transition-state theory on HSE06-D3(BJ)//r²SCAN+rVV10 run on amorphous Al2O3 with 7.2 OH per 100 Å² of surface, reaction O-H* + WCl5 → O-WCl4* + HCl at a full inhibitor layer of acetylacetone (enol) (bound by Hacac + OH* → C5H7O2* + H2O; 3.6 per nm²), less one molecule per cell,, 10 Pa gas pressure, 1.11 nm² cell (remark: not checked against measurements; a product has no bond to the surface, and might desorb; a surface atom is drawn up, over an unknown barrier; from a constrained structure, not a true saddle; one patch of a glass that a learned potential made; the slab has a lower form; the top may be a constrained point on the way into the layer; with estimated vibrations) finished: log10 of net reaction events per site per second at 250 °C, disregarding competing reactions = 3.7, log10 of net reaction events per site per second at 400 °C, disregarding competing reactions = 2.7, log10 of net reaction events per site per second at 550 °C, disregarding competing reactions = 2.1
transition-state theory on rev-vdW-DF2//r²SCAN+rVV10 run on NH2/NH3-terminated AlN(0001), with NH2 on 3/4 and NH3 on 1/4 of the topmost Al atoms, reaction N-H* + Mo(cht)(CO)3 → N-Mo(CO)3(cht·H)* (Mo(cht)(CO)3 = tricarbonyl(cycloheptatriene)molybdenum), 10 Pa gas pressure, 1.00 nm² cell (remark: this method missed its lab check on sticking probabilities; the polar slab has an unscreened field; the product can fall back, so it assumes a further step that takes 1 s; with estimated vibrations) finished: log10 of net reaction events per site per second at 150 °C, disregarding competing reactions = -29.9, log10 of net reaction events per site per second at 250 °C, disregarding competing reactions = -26.9, log10 of net reaction events per site per second at 350 °C, disregarding competing reactions = -24.9, log10 of net reaction events per site per second at 450 °C, disregarding competing reactions = -23.4
transition-state theory on r²SCAN+rVV10 run on bare W(110), reaction Ti(NMe2)4 → Ti(NMe2)3* + NMe2* (Ti(NMe2)4 = tetrakis(dimethylamido)titanium), 1.13 nm² cell, gas at 10 Pa (remark: this method missed its lab check on sticking probabilities; the product can fall back, so it assumes a further step that takes 1 s; with estimated vibrations) finished: log10 of net reaction events per site per second at 150 °C, disregarding competing reactions = -2.9, log10 of net reaction events per site per second at 250 °C, disregarding competing reactions = -2.3, log10 of net reaction events per site per second at 350 °C, disregarding competing reactions = -2.0, log10 of net reaction events per site per second at 450 °C, disregarding competing reactions = -1.7
transition-state theory on r²SCAN+rVV10 run on amorphous SiO2 with 4.1 OH per 100 Å² of surface, reaction O-[C4H12NSi]* + CoCp2 → O-Co(C5H5)* + [C4H12NSi]C5H5 (CoCp2 = bis(cyclopentadienyl)cobalt) at a full inhibitor layer of bis(dimethylamino)dimethylsilane (bound by SiMe2(NMe2)2 + H* → SiC4H12N* + C2H7N; 2.1 per nm²), 10 Pa gas pressure, 1.45 nm² cell (remark: not checked against measurements; from a constrained structure, not a true saddle; its electronic state is in doubt; one patch of a glass that a learned potential made; the final products' energy is unknown; the slab has a lower form; with estimated vibrations) finished: log10 of net reaction events per site per second at 150 °C, disregarding competing reactions = -41.8, log10 of net reaction events per site per second at 250 °C, disregarding competing reactions = -34.0, log10 of net reaction events per site per second at 350 °C, disregarding competing reactions = -28.6
transition-state theory on rev-vdW-DF2//r²SCAN+rVV10 run on amorphous HfO2 with 6.7 OH per nm², reaction C3H9Si* + H2O → C3H10OSi + H* at a full inhibitor layer of chlorotrimethylsilane (bound by SiMe3Cl + H* → SiC3H9* + HCl; 2.5 per nm²), 1.19 nm² cell, gas at 10 Pa (remark: r2SCAN+rVV10 missed its lab check on layers' densities and losses; one patch of a glass that a learned potential made; with estimated vibrations) finished: log10 of net reaction events per site per second at 150 °C, disregarding competing reactions = -14.0, log10 of net reaction events per site per second at 250 °C, disregarding competing reactions = -11.3, log10 of net reaction events per site per second at 350 °C, disregarding competing reactions = -9.4, log10 of net reaction events per site per second at 450 °C, disregarding competing reactions = -8.0
transition-state theory on HSE06-D3(BJ)//r²SCAN+rVV10 run on Cu2O(100) slab with 5.6 bridge-bonded OH per nm² (native Cu oxide model), reaction C6H11* + H2 → C6H12 + H* at a full inhibitor layer of 3-hexyne (bound by hexyne + H* → C6H11*; 2.8 per nm²), 10 Pa gas pressure, 1.43 nm² cell (remark: r2SCAN+rVV10 missed its lab check on layers' densities and losses; a spin crossing wasn't calculated; with estimated vibrations) finished: log10 of net reaction events per site per second at 150 °C, disregarding competing reactions = -26.6, log10 of net reaction events per site per second at 250 °C, disregarding competing reactions = -20.8, log10 of net reaction events per site per second at 350 °C, disregarding competing reactions = -16.8, log10 of net reaction events per site per second at 450 °C, disregarding competing reactions = -13.9
transition-state theory on rev-vdW-DF2//r²SCAN+rVV10 run on a-Si3N4 surface bearing 4.3 NH2 groups and 4.3 NH groups per nm², reaction Mo(C6H6)2 → Mo(C6H6)* + C6H6, 10 Pa gas pressure, 1.16 nm² cell (remark: this method missed its lab check on sticking probabilities; a lower path may exist; a structure isn't fully relaxed; its edge-sharing tetrahedra may be unusually reactive; one patch of a glass that a learned potential made; the saddle may be that of another motion; the slab has a lower form) finished: log10 of net reaction events per site per second at 150 °C, disregarding competing reactions = -17.4, log10 of net reaction events per site per second at 250 °C, disregarding competing reactions = -14.1, log10 of net reaction events per site per second at 350 °C, disregarding competing reactions = -11.9, log10 of net reaction events per site per second at 450 °C, disregarding competing reactions = -10.3
transition-state theory on r²SCAN+rVV10 run on 2×1-reconstructed Si(100) with both atoms of each dimer terminated by one H apiece, reaction [C4H9O3P]H* + Hf(NMe2)4 → [C4H9O3P]Hf(NMe2)3* + HNMe2 (Hf(NMe2)4 = tetrakis(dimethylamido)hafnium) at a full inhibitor layer of butylphosphonic acid (bound by BuPO3H2 + H* → PC4H10O3* + H2; 5.1 per nm²), less one molecule per cell,, 10 Pa gas pressure, 1.18 nm² cell (remark: not checked against measurements; with estimated vibrations) finished: log10 of net reaction events per site per second at 150 °C, disregarding competing reactions = -13.2, log10 of net reaction events per site per second at 250 °C, disregarding competing reactions = -11.9, log10 of net reaction events per site per second at 350 °C, disregarding competing reactions = -10.9
transition-state theory on optB88-vdW//r²SCAN+rVV10 run on bare (0001) face of ruthenium, reaction [C5H6O2]H* + Ru(EtCp)2 → [C5H6O2]Ru(EtCp)* + EtCpH (Ru(EtCp)2 = bis(ethylcyclopentadienyl)ruthenium) at a full inhibitor layer of acetylacetone (enol) (bound by Hacac → C5H7O2* + ½ H2; 2.5 per nm²), 10 Pa gas pressure, 1.57 nm² cell (remark: not checked against measurements; the product can fall back, so it assumes a further step that takes 1 s; with estimated vibrations) finished: log10 of net reaction events per site per second at 150 °C, disregarding competing reactions = -17.1, log10 of net reaction events per site per second at 250 °C, disregarding competing reactions = -16.3, log10 of net reaction events per site per second at 350 °C, disregarding competing reactions = -14.3
transition-state theory on r²SCAN+rVV10 run on bare (110) face of molybdenum, reaction Hf(NMe2)4 → C8H23HfN4* + H* (by C-H scission; Hf(NMe2)4 = tetrakis(dimethylamido)hafnium) at a full inhibitor layer of 3-hexyne (bound by hexyne → C6H9* + ½ H2; 3.3 per nm²), 10 Pa gas pressure, 1.54 nm² cell (remark: not checked against measurements; a product has no bond to the surface, and might desorb; assumes that the H is carried off; with estimated vibrations) finished: log10 of net reaction events per site per second at 150 °C, disregarding competing reactions = -22.6, log10 of net reaction events per site per second at 250 °C, disregarding competing reactions = -19.5, log10 of net reaction events per site per second at 350 °C, disregarding competing reactions = -17.3
transition-state theory on ωB97M-V//r²SCAN+rVV10 run on hydroxylated m-ZrO2(-111) slab carrying 4.5 bridging OH per nm², reaction [C4H8O]H* + MoO2Cl2 → [C4H8O]MoO2Cl* + HCl at a full inhibitor layer of butanal (bound by butanal + H* → C4H9O*; 3.0 per nm²), 10 Pa gas pressure, 1.33 nm² cell (remark: not checked against measurements; with estimated vibrations) finished: log10 of net reaction events per site per second at 250 °C, disregarding competing reactions = 4.2, log10 of net reaction events per site per second at 400 °C, disregarding competing reactions = 4.2, log10 of net reaction events per site per second at 550 °C, disregarding competing reactions = 4.1
transition-state theory on rev-vdW-DF2//r²SCAN+rVV10 run on amorphous TiO2 with 4.1 OH per 100 Å² of surface, reaction O-[C4H12NSi]* + Hf(NMe2)4 → O-Hf(NMe2)3* + [C4H12NSi]NMe2* (Hf(NMe2)4 = tetrakis(dimethylamido)hafnium) at a full inhibitor layer of bis(dimethylamino)dimethylsilane (bound by SiMe2(NMe2)2 + H* → SiC4H12N* + C2H7N; 2.0 per nm²), less one molecule per cell,, 10 Pa gas pressure, 1.46 nm² cell (remark: not checked against measurements; from a constrained structure, not a true saddle; one patch of a glass that a learned potential made; the product can fall back, so it assumes a further step that takes 1 s; the true top may be higher; with estimated vibrations) finished: log10 of net reaction events per site per second at 150 °C, disregarding competing reactions = -8.6, log10 of net reaction events per site per second at 250 °C, disregarding competing reactions = -9.7, log10 of net reaction events per site per second at 350 °C, disregarding competing reactions = -11.2
transition-state theory on optB88-vdW//r²SCAN+rVV10 run on bare (0001) face of cobalt, reaction HfCl4 → HfCl3* + Cl* at a full inhibitor layer of ethanol (bound by EtOH → C2H5O* + ½ H2; 5.4 per nm²), less one molecule per cell,, 10 Pa gas pressure, 1.47 nm² cell (remark: not checked against measurements; from a constrained structure, not a true saddle; the inhibitors move aside, over an unknown barrier; the product can fall back, so it assumes a further step that takes 1 s; the reference layer relaxed to a lower form; the top may be a constrained point on the way into the layer; with estimated vibrations) finished: log10 of net reaction events per site per second at 150 °C, disregarding competing reactions = -0.8, log10 of net reaction events per site per second at 250 °C, disregarding competing reactions = -0.5, log10 of net reaction events per site per second at 350 °C, disregarding competing reactions = -1.2
transition-state theory on optB88-vdW//r²SCAN+rVV10 run on bare TiSi2 (C54) (001), reaction Hf(NMe2)4 → C8H23HfN4* + H* (by C-H scission; Hf(NMe2)4 = tetrakis(dimethylamido)hafnium) at a full inhibitor layer of butanethiol (bound by BuSH → C4H9S* + H*; 5.1 per nm²), less one molecule per cell,, 10 Pa gas pressure, 1.57 nm² cell (remark: not checked against measurements; a product has no bond to the surface, and might desorb; an unconfirmed saddle; assumes that the H is carried off; the slab has a lower form; with estimated vibrations) finished: log10 of net reaction events per site per second at 150 °C, disregarding competing reactions = -21.9, log10 of net reaction events per site per second at 250 °C, disregarding competing reactions = -19.1, log10 of net reaction events per site per second at 350 °C, disregarding competing reactions = -17.1
transition-state theory on rev-vdW-DF2//r²SCAN+rVV10 run on amorphous Ta2O5 with 4.7 OH per 100 Å² of surface, reaction [C4H9O3P]H* + Ru(EtCp)2 → [C4H9O3P]Ru(EtCp)* + EtCpH (Ru(EtCp)2 = bis(ethylcyclopentadienyl)ruthenium) at a full inhibitor layer of butylphosphonic acid (bound by BuPO3H2 + OH* → PC4H10O3* + H2O; 4.7 per nm²), 10 Pa gas pressure, 1.27 nm² cell (remark: not checked against measurements; from a constrained structure, not a true saddle; one patch of a glass that a learned potential made; the final products' energy is unknown; the slab has a lower form; with estimated vibrations) finished: log10 of net reaction events per site per second at 150 °C, disregarding competing reactions = -68.3, log10 of net reaction events per site per second at 250 °C, disregarding competing reactions = -55.7, log10 of net reaction events per site per second at 350 °C, disregarding competing reactions = -47.1
transition-state theory on optB88-vdW//r²SCAN+rVV10 run on bare (111) face of copper, reaction Ru(EtCp)2 → C14H17Ru* + H* (by C-H scission; Ru(EtCp)2 = bis(ethylcyclopentadienyl)ruthenium) at a full inhibitor layer of pyridine (bound by pyridine → C5H4N* + ½ H2; 4.7 per nm²), less one molecule per cell,, 10 Pa gas pressure, 1.48 nm² cell (remark: not checked against measurements; an unconfirmed saddle; assumes that the H is carried off; with estimated vibrations) finished: log10 of net reaction events per site per second at 150 °C, disregarding competing reactions = -12.3, log10 of net reaction events per site per second at 250 °C, disregarding competing reactions = -10.1, log10 of net reaction events per site per second at 350 °C, disregarding competing reactions = -8.5